{"compound": "LiRhAl2", "space_group": "#225", "system": "Fuchs–Sondheimer p = 0, no grain-boundary scattering, averaged over orientations", "method": "RPBE + a Boltzmann size-effect model", "remark": "not checked against measurements; its bulk resistivity comes from a calculation that missed its lab check", "ρ_film (5 nm, 295 K) [uOhm cm]": 17.4, "ρ_film (10 nm, 295 K) [uOhm cm]": 13.4, "ρ_film (20 nm, 295 K) [uOhm cm]": 11.2, "ρ_film (50 nm, 295 K) [uOhm cm]": 9.98}
{"compound": "amorphous InGaZnO4", "system": "O atom (neighbours In at 2.11 Å (which has 5 O), In at 2.12 Å (5 O), In at 2.13 Å (5 O); 2.81 Å from the defect) at an O vacancy (charge 0; the missing O was bonded to 1 In, 1 Ga and 1 Zn; nearest metals Ga at 1.7 Å, Zn at 1.8 Å, In at 2.4 Å, Zn at 3.2 Å and In at 3.4 Å)", "method": "LAK on r2SCAN geometries", "remark": "such values missed their lab check; a learned potential made the glass", "¹⁷O quadrupole coupling constant (C_Q) [MHz]": 5.48, "asymmetry parameter of the nuclear quadrupole interaction": 0.46}
{"compound": "the gas-phase dissociative electron attachment e⁻ + SnF3Br → SnF3 + Br⁻", "method": "CCSD(T)//ωB97X-D3(BJ)", "remark": "not checked against measurements", "thermochemical threshold Eth(0 K) [eV]": -0.15}
{"compound": "Ti segregant at the Ta-terminated Rh(111)/WC-type TaN(0001) coincidence interface", "system": "A = 1.00 nm² per solute, coincidence lattice of 16:13 surface meshes, azimuthal rotation 13.9°, TaN strained by 1.5% and 1.5%", "method": "PBEsol", "remark": "the same calculation in r2SCAN missed its lab check; an idealized interface, with no sites tried inside the TaN; the conductor would break within itself first", "Rice-Wang change in cleavage work per impurity atom (negative when embrittling), impurity left on the Rh side of the cleaved interface [eV]": -0.41}
{"compound": "aqueous [Ce(HO2)2(H2O)5]²⁺ ion", "system": "distorted tricapped trigonal prismatic, singlet, ligand bound by 2 O and 2 OH, protonated at coordinated O ×2; ligand, in any protonation state: peroxide", "method": "ωB97M-V/SMD//B3LYP-D4 with no outer waters", "Wiberg bond order between cerium and the coordinating oxygen of the ligand": 0.94, "Wiberg bond order from Ce to the ligand's OH": 0.35, "lowest Ce–OH2 Wiberg bond index": 0.33, "max. WBI(Ce–OH2)": 0.38}
{"compound": "α-cristobalite SiO2(101) with 4.9 single silanols per nm², after replacing 4.9 OH per nm² by Cl", "system": "1.63 nm² cell", "method": "r2SCAN+rVV10", "q_Si from Bader analysis before modification, averaged over surface Si that will bond to 1 added Cl [e]": 3.35, "mean Bader charge of surface Si bonded to 1 added Cl, after modification [e]": 3.30, "initial mean bond distance to back-bonded O neighbors, intact bonds, for surface Si that takes up 1 added Cl [Å]": 1.618, "mean bond distance from surface Si carrying 1 added Cl to its back-bonded O neighbours, intact bonds, after modification [Å]": 1.613}
{"compound": "MoOBr3 on C-precovered Mo(110) (8.9 C/nm²)", "system": "lateral cell area: 1.12 nm²", "method": "rev-vdW-DF2", "remark": "the surface itself rearranges; an adsorbed state may be short-lived; the layer has a lower arrangement that the search missed; may include a further rebuilding of the surface", "adsorbate net charge from Bader charge analysis [e]": -1.77, "Δφ on adsorption [eV]": -0.17, "largest harmonic frequency of the adsorbed species [cm-1]": 457}
{"compound": "the reaction Si2H6* → SiH3SiH2* + H* on Co/Si-terminated CoSi2(110)", "method": "r2SCAN+rVV10//rev-vdW-DF2", "remark": "the same calculation in rev-vdW-DF2 missed its lab check; it probably has a faster way to split; no saddle was found on the path; a reactant or product has no intact minimum; further bonds break past the saddle", "E_max of the proposed path vs. gas-phase reactant [eV]": -0.27}
{"compound": "polar orthorhombic (Pca21) ZrO2 with Gd on 6.25% of the cation sites and compensating vacancies on 1.56% of the O sites", "system": "ε = 0% (biaxial), (001) film, Zr30Gd2O63 SQS supercell, uniform P reversal, oxygen moving across the cation planes via a Pbcm structure", "method": "r2SCAN+rVV10", "remark": "4f levels left out", "transition-state cell volume normalised by the number of cation sites [Å3]": 33.58, "calculated band gap Eg (at the transition state) [eV]": 3.5}
{"compound": "bond-breaking step that turns adsorbed CH3CHCHC(CH3)O into adsorbed CH3CCHC(CH3)O plus hydrogen adatom on Al/Ni-terminated NiAl(110)", "method": "r2SCAN+rVV10//rev-vdW-DF2", "remark": "not checked against measurements", "energy change of the surface reaction, each species adsorbed on its own [eV]": 0.26}
{"compound": "(0001)-oriented β-Si3N4 with surface concentrations of 6.0 × 10¹⁴ NH2/cm² and 6.0 × 10¹⁴ NH/cm²", "system": "surface N atom (bonded to 2 H and Si, and to Hf of the adsorbate; donating 2 H bonds to N; level with the adsorbate-free surface's top heavy atom) beside intact adsorbed HfI4, surface coverage 0.67 nm⁻²", "method": "HSE06 ΔSCF on r2SCAN+rVV10 geometries", "remark": "its lab check passed, but had no case like this", "N 1s binding energy (referenced to the vacuum level of the adsorbate-free surface, calibrated to one measured line) [eV]": 403.02, "N 1s chemical shift referenced to the substrate's own N 1s line [eV]": 2.59}
{"compound": "ring-closed C(C(CH3)2)CHCHC(CH2)CHCH adsorbed on ruthenium (0001)", "method": "rev-vdW-DF2", "ΔZPVE on adsorption [eV]": -0.08, "adsorbate net charge from Bader charge analysis [e]": -0.64, "adsorption-induced work function change at a coverage of one adsorbate per 1.59 nm² [eV]": -0.91, "largest harmonic frequency of the adsorbed species [cm-1]": 3085}
{"compound": "Si2N2O/Si(001)", "system": "N atom (bonded to 1 H at 1.01 Å and 2 Si at 1.73 to 1.74 Å; 0.9 Å into the amorphous Si2N2O from the interface) in a stack", "method": "HSE06 ΔSCF", "remark": "atoms' shifts narrowly missed their lab check; one small model of the interface", "ΔBE(N 1s) vs. the amorphous Si2N2O interior mean [eV]": -0.34}
{"compound": "SiCl2OC(CH3)(CHC(CH3)(O)) adsorbed on Co/Si-terminated CoSi(100)", "method": "rev-vdW-DF2", "adsorbate net charge from Bader charge analysis [e]": -0.90, "adsorption-induced work function change at a coverage of one adsorbate per 1.56 nm² [eV]": 0.07, "largest harmonic frequency of the adsorbed species [cm-1]": 3064}
{"compound": "amorphous SiO2 on amorphous InGaZnO4 (model 2)", "system": "O vacancy (charge 0; 0.4 Å into the amorphous SiO2 from the interface; nearest its centre are Si at 1.3 Å, In at 1.9 Å and O at 2.1 Å) in a stack", "method": "PBEsol on HSE06 geometries", "remark": "atoms' shifts narrowly missed their lab check; one small model of the interface; includes a wider rearrangement of the stack", "defect-induced initial-state Si 2p core-level shift for one atom 3.4 Å from the defect center [eV]": 0.11, "defect-induced initial-state O 1s core-level shift for one atom 3.5 Å from the defect center [eV]": -0.56, "defect-induced initial-state Si 2p core-level shift for one atom 3.5 Å from the defect center [eV]": -0.23, "defect-induced initial-state Zn 2p core-level shift for one atom 3.7 Å from the defect center [eV]": -0.14, "defect-induced initial-state Zn 2p core-level shift for one atom 3.8 Å from the defect center [eV]": 0.10, "defect-induced initial-state In 3d core-level shift for one atom 4.7 Å from the defect center [eV]": -0.39}
{"compound": "Co (single atom) / pristine free-standing graphene", "method": "RPBE on r2SCAN+rVV10 geometries", "remark": "the same calculation in r2SCAN+rVV10 missed its lab check", "binding energy at the global-minimum site with respect to the free atom, positive if bound [eV]": 0.14, "ΔETS for atom permeation, referenced to the gas-phase atom [eV]": 6.80}
{"compound": "polar orthorhombic (Pca21) Hf0.5Zr0.5O2 with Zn on 3.12% of the cation sites and compensating vacancies on 1.56% of the O sites", "system": "(111) film, in-plane biaxial strain -2%, a single quasi-random Zr16Hf15ZnO63 configuration", "method": "r2SCAN+rVV10", "remark": "not checked against measurements", "average clamped static dielectric constant": 22.3, "out-of-plane static dielectric constant at fixed strain": 23.5, "direction-averaged optical permittivity": 4.87, "static dielectric tensor component ε11 at fixed strain, with 1 along the long axis a": 19.1, "static relative permittivity εr along the b axis at constant strain": 22.9, "low-frequency dielectric constant along [001], the polar axis, at constant strain": 24.8}
{"compound": "one K atom on free-standing pristine monolayer 1H-NbS2", "method": "RPBE on rev-vdW-DF2 geometries", "remark": "not checked against measurements", "through-plane migration barrier across the sheet from the landing site [eV]": 7.61}
{"compound": "free-standing HfO2 slab (parent phase: tetragonal P42/nmc, orientation: (101), cation layers: 5)", "system": "hkl in the 3.6 × 3.6 × 5.2 Å cell setting, 3 H2O/45 Å² adsorbed on each face", "method": "r2SCAN on r2SCAN+rVV10 geometries", "remark": "the same calculation in r2SCAN+rVV10 missed its lab check; it may have no barrier to the lower form; only metastable", "specific surface energy (mean of both faces, relative to the crystal and free H2O at 0 K) [J/m²]": -0.1, "integral adsorption energy per H2O, starting from the uncovered film (negative for exothermic uptake) [eV]": -1.302}
{"compound": "the gas-phase reaction HfCl3(OMe) → HfHCl3 + HCHO", "method": "PBE0-D3(BJ)", "size of the imaginary frequency along the reaction coordinate at the transition state [cm-1]": 287, "internuclear distance of the partially broken C-H bond in the activated complex [Å]": 2.327, "internuclear distance of the partially broken Hf-O bond in the activated complex [Å]": 2.299, "RTS(Hf-H) for bond formation [Å]": 1.855}
{"compound": "amorphous HfO2 on an amorphous InGaZnO4 substrate", "system": "O vacancy with added 2 F (charge 0; 0.8 Å into the amorphous HfO2 from the interface; nearest its centre are O at 0.8 Å, Hf at 1.8 Å and F at 1.8 Å) in a stack", "method": "PBEsol on HSE06 geometries", "remark": "atoms' shifts narrowly missed their lab check; one small model of the interface; includes a wider rearrangement of the stack; atoms move off their sites", "defect-induced initial-state O 1s core-level shift for one atom 0.8 Å from the defect center [eV]": -0.63, "defect-induced initial-state Hf 4f core-level shift for one atom 1.8 Å from the defect center [eV]": -0.20, "defect-induced initial-state Zn 2p core-level shift for one atom 2.1 Å from the defect center [eV]": 0.18, "defect-induced initial-state O 1s core-level shift for one atom 2.2 Å from the defect center [eV]": 0.52, "defect-induced initial-state Hf 4f core-level shift for one atom 2.7 Å from the defect center [eV]": -0.14, "defect-induced initial-state O 1s core-level shift for one atom 2.9 Å from the defect center [eV]": -0.24}
{"compound": "reaction Mo(N(CH3)2)4(g) + 2 SiH3CH3(g) → MoSi2(s) + 2 HN(CH3)2(g) + 2 CH3NCH2(g) + 2 H2(g) + 2 CH4(g)", "method": "ωB97M(2) with measured sublimation enthalpies and rev-vdW-DF2's formation energy of the solid", "remark": "the same calculation in ωB97M-V missed its lab check", "change in enthalpy on reaction, ΔH, at 298 K [eV]": -2.00}
{"compound": "diamond cubic elemental silicon", "space_group": "#227", "system": "C in an interstitial position next to a substitutional Sb atom, charge 0, spin 1/2, about Cs symmetry, nucleus: Si with 1 C at 1.80 Å and 3 Si at 2.33 to 2.41 Å, 3.08 Å from the atom with the most spin", "method": "PBEsol on HSE06 geometries", "Voronoi spin population of the atom [electrons]": 0.015}
{"compound": "an antiparallel bilayer of PtSe2 sliding from AbC AcB to AbC BaC stacking", "system": "under a vertical pressure of 1 GPa, sites lettered from the bottom, anions in capitals", "method": "optB86b-vdW", "remark": "not checked against measurements", "a (fixed at the monolayer value) [Å]": 3.710, "change in the electrostatic potential offset (upper vacuum plateau minus lower) [mV]": -195.2, "half the magnitude of the change in 2D out-of-plane polarization on switching [pC/m]": 0.864, "monolayer 2D elastic constant C11 [N/m]": 72.1, "monolayer 2D elastic constant C12 [N/m]": 20.2}
{"compound": "clean (0001) face of Al2O3 in the alpha phase", "system": "N atom (in C4H12NSi; bonded to 2 C and Si, and to Al of the surface) of reacted SiMe2(NMe2)2 (split into C4H12NSi (on Al and O) and C2H6N (on Al)), surface coverage 0.73 nm⁻²", "method": "r2SCAN on r2SCAN+rVV10 geometries", "remark": "other products may be lower", "ground-state Bader charge of N [e]": -1.58, "Bader charge on N in the core-hole state, including the charge of the hole [e]": -1.37, "adsorbate Bader electron gain in the core-hole state (overstates charge transfer)": 0.14}
{"compound": "O-doped wurtzite Al0.67Sc0.33N with O on 12.5% of anion sites and charge-compensating vacancies on 4.17% of cation sites", "system": "cell and ions relaxed to zero stress, single Al30Sc16N42O6 SQS cell", "method": "HSE06", "remark": "the same calculation in r2SCAN+rVV10 missed its lab check", "ε∞ (E ⊥ c)": 4.50, "high-frequency dielectric constant parallel to the c axis": 4.63}
{"compound": "titanium mononitride", "space_group": "#225", "system": "sheared along [1-10] on (110) with all other stress components relaxed to a constant 2 GPa hydrostatic tension, stress and strain in excess of their hydrostatic values", "method": "r2SCAN", "remark": "past the first instability in r2SCAN", "bond distance r_Ti–N (bond with the largest elongation, shear strain 14%) [Å]": 2.309, "bond distance r_Ti–N (bond with the largest elongation, shear strain 17.5%) [Å]": 2.368, "bond distance r_Ti–N (bond with the largest elongation, shear strain 21%) [Å]": 2.430, "bond distance r_Ti–N (bond with the largest elongation, shear strain 24.5%) [Å]": 2.495}
{"compound": "Pd adatom on a free-standing 1H-MoS2 monolayer with two neighbouring V_S2 column vacancies, top and bottom S missing in each", "system": "relaxed adsorption geometry", "method": "r2SCAN+rVV10", "Bader partial charge of palladium [e]": -0.12, "Hirshfeld atomic spin moment, Pd [μ_B]": 0.00, "spin moment of the whole cell (N↑ − N↓) [μ_B]": 0, "minimum Pd–Mo separation [Å]": 2.61}
{"compound": "4H-SiC:Ge (P63mc, 0.781% of Si sites, [Ge] = 3.8×10²⁰ cm⁻³)", "system": "neutral dopant in a periodic supercell, hexagonal site with 4 C neighbors, undoped r2SCAN lattice parameters, 3m site symmetry, without SOC", "method": "r2SCAN", "remark": "the same calculation in HSE06 missed its lab check; another form is close in energy, and other methods may prefer it", "calculated doped-minus-undoped band gap difference using the host-like band edges [eV]": 0.003}
{"compound": "Ta((CH3)3CN)(N(CH3)2)(NH2) adsorbed on N-terminated ε-TaN(10-11)", "method": "rev-vdW-DF2", "remark": "this method missed its lab check", "formation energy ΔEf with respect to solid tantalum and gaseous CH4, NH3 and H2 [eV]": -0.11}
{"compound": "clean (110) facet of W", "system": "(cyclopentadienyl)tris(dimethylamido)hafnium adsorbed on a full inhibitor layer of HCOOH (bound by HCOOH → CHO2* + ½ H2; 7.4 per nm²), less one molecule per cell,, lateral cell area 1.48 nm², under 10 Pa of gas", "method": "transition-state theory on r2SCAN+rVV10", "remark": "not checked against measurements; with estimated vibrations", "log10 of the equilibrium site occupancy (fraction of sites) by the intact molecule at 250 °C, neglecting reactions": -6.1}
{"compound": "Ru_5/TiC(100) (clean surface)", "system": "lowest-energy isomer identified, without surface reaction", "method": "PBEsol", "remark": "the same calculation in r2SCAN+rVV10 missed its lab check", "−E_form per atom of the adsorbed cluster, relative to isolated adatoms (positive = stable) [eV]": 1.04, "reaction energy for cluster(N) → cluster(N−1) + isolated adatom, all adsorbed [eV]": 0.94, "excess energy per atom relative to the bulk metal [eV]": 1.46, "Eb = (E_slab + n E_atom − E_cluster/slab)/n [eV]": 6.31}